Computed values

According to r2SCAN+rVV10, a sheet of Pb2SSe (remark: doubtful) has an effective mass of electrons of 0.16 m_0.